Simulation summary

lacunar spinel GaV4Se8 in F-43m, #216
functional: r²SCAN
bulk modulus B_0: 68 GPa